Task: estimate the B3LYP-D4/C-PCM with no outer waters result for the aqueous [SnCl₃(OH)(H₂O)₂] complex (singlet octahedral complex).
Answer: shortest bond distance d(Sn–Cl) 2.410 angstrom, Sn–Cl bond length (max) 2.418 angstrom, Sn–O(hydroxo) bond length 2.012 angstrom and tin–water bond length 2.274 angstrom